crystal	symmetry	theory	result
SrMnCr2O8 (strontium manganese chromium oxide)	#164	r2SCAN+U	3d orbital population per Mn atom (occupied states) 5.1; DOS-weighted average of E − E_VBM over occupied Mn 3d states -2.21 eV; 3d orbital population per Cr atom (occupied states) 3.9; DOS-weighted average of E − E_VBM over occupied Cr 3d states -4.82 eV; 2p orbital population per O atom (occupied states) 4.8; DOS-weighted average of E − E_VBM over occupied O 2p states -3.33 eV
C6H12ClCuNO5	Cc	r2SCAN+rVV10	2p orbital population per N atom (occupied states) 3.7; DOS-weighted average of E − E_VBM over occupied N 2p states -5.66 eV; 1s orbital population per H atom (occupied states) 0.6; DOS-weighted average of E − E_VBM over occupied H 1s states -5.71 eV; 3d orbital population per Cu atom (occupied states) 9.3; DOS-weighted average of E − E_VBM over occupied Cu 3d states -1.97 eV
Cu4TeSe3	#31	DFT (r2SCAN)	3d orbital population per Cu atom (occupied states) 9.6; DOS-weighted average of E − EF over occupied Cu 3d states -2.64 eV; 5s orbital population per Te atom (occupied states) 1.8; DOS-weighted average of E − EF over occupied Te 5s states -11.36 eV; 5p orbital population per Te atom (occupied states) 4.4; DOS-weighted average of E − EF over occupied Te 5p states -2.79 eV
Zr6BAs2	P-62m	DFT (r2SCAN)	4p orbital population per As atom (occupied states) 3.7; DOS-weighted average of E − EF over occupied As 4p states -3.95 eV
LaCu9Al2	I41/amd	DFT (r2SCAN)	3p orbital population per Al atom (occupied states) 2.8; DOS-weighted average of E − EF over occupied Al 3p states -3.58 eV
V9GaGe2 (vanadium gallium germanide)	#47	DFT (r2SCAN)	4s orbital population per Ge atom (occupied states) 1.3; DOS-weighted average of E − EF over occupied Ge 4s states -9.64 eV; 4p orbital population per Ge atom (occupied states) 3.3; DOS-weighted average of E − EF over occupied Ge 4p states -3.64 eV
Sc3AgAl	Cmcm	DFT (r2SCAN)	3d orbital population per Sc atom (occupied states) 1.8; DOS-weighted average of E − EF over occupied Sc 3d states -1.33 eV; 4d orbital population per Ag atom (occupied states) 9.7; DOS-weighted average of E − EF over occupied Ag 4d states -5.20 eV; 3p orbital population per Al atom (occupied states) 2.9; DOS-weighted average of E − EF over occupied Al 3p states -1.98 eV
KCuF6 (potassium copper fluoride)	#12	DFT (r2SCAN)	3p orbital population per K atom (occupied states) 6.0; DOS-weighted average of E − E_VBM over occupied K 3p states -8.95 eV; 3d orbital population per Cu atom (occupied states) 8.4; DOS-weighted average of E − E_VBM over occupied Cu 3d states -4.99 eV; 2p orbital population per F atom (occupied states) 5.5; DOS-weighted average of E − E_VBM over occupied F 2p states -1.54 eV
Zn3(BO3)(PO4)	#174	DFT (r2SCAN)	3d orbital population per Zn atom (occupied states) 9.9; DOS-weighted average of E − E_VBM over occupied Zn 3d states -4.24 eV; 2p orbital population per B atom (occupied states) 1.0; DOS-weighted average of E − E_VBM over occupied B 2p states -4.69 eV; 3p orbital population per P atom (occupied states) 1.0; DOS-weighted average of E − E_VBM over occupied P 3p states -5.40 eV
ZrTaSi	Pnma	DFT (r2SCAN)	4d orbital population per Zr atom (occupied states) 3.1; DOS-weighted average of E − EF over occupied Zr 4d states -1.77 eV; 5d orbital population per Ta atom (occupied states) 4.1; DOS-weighted average of E − EF over occupied Ta 5d states -1.82 eV; 3p orbital population per Si atom (occupied states) 3.0; DOS-weighted average of E − EF over occupied Si 3p states -2.93 eV
CsTlZnCl4	P21/m	r2SCAN+rVV10	5p orbital population per Cs atom (occupied states) 6.0; DOS-weighted average of E − E_VBM over occupied Cs 5p states -6.51 eV; 6s orbital population per Tl atom (occupied states) 2.0; DOS-weighted average of E − E_VBM over occupied Tl 6s states -2.92 eV; 6p orbital population per Tl atom (occupied states) 0.8; 3d orbital population per Zn atom (occupied states) 10
Tl3HSe2O8	#12	DFT (r2SCAN)	6s orbital population per Tl atom (occupied states) 1.9; DOS-weighted average of E − E_VBM over occupied Tl 6s states -2.19 eV; 6p orbital population per Tl atom (occupied states) 0.5; DOS-weighted average of E − E_VBM over occupied Tl 6p states -3.02 eV; 1s orbital population per H atom (occupied states) 0.4; DOS-weighted average of E − E_VBM over occupied H 1s states -7.41 eV
C19H12BrN3O2	P-1	r2SCAN+rVV10	2p orbital population per C atom (occupied states) 2.8; DOS-weighted average of E − E_VBM over occupied C 2p states -5.25 eV; 1s orbital population per H atom (occupied states) 0.7; DOS-weighted average of E − E_VBM over occupied H 1s states -6.25 eV; 2p orbital population per O atom (occupied states) 4.4; DOS-weighted average of E − E_VBM over occupied O 2p states -4.33 eV
SrLaMnTaO6	Pc	r2SCAN+U	5d orbital population per La atom (occupied states) 1.2; DOS-weighted average of E − E_VBM over occupied La 5d states -3.93 eV; 4f orbital population per La atom (occupied states) 0.2; DOS-weighted average of E − E_VBM over occupied La 4f states -2.94 eV; 3d orbital population per Mn atom (occupied states) 5.2; DOS-weighted average of E − E_VBM over occupied Mn 3d states -2.27 eV
CaZrWO6	P-31c	DFT (r2SCAN)	4d orbital population per Zr atom (occupied states) 1.7; DOS-weighted average of E − E_VBM over occupied Zr 4d states -2.89 eV; 5d orbital population per W atom (occupied states) 3.0; DOS-weighted average of E − E_VBM over occupied W 5d states -3.97 eV; 2p orbital population per O atom (occupied states) 4.9; DOS-weighted average of E − E_VBM over occupied O 2p states -1.87 eV
BaSrFe4O8 (barium strontium iron oxide)	#44	r2SCAN+U	5p orbital population per Ba atom (occupied states) 5.9; DOS-weighted average of E − E_VBM over occupied Ba 5p states -11.00 eV; 3d orbital population per Fe atom (occupied states) 5.8; DOS-weighted average of E − E_VBM over occupied Fe 3d states -4.62 eV; 2p orbital population per O atom (occupied states) 5.2; DOS-weighted average of E − E_VBM over occupied O 2p states -2.15 eV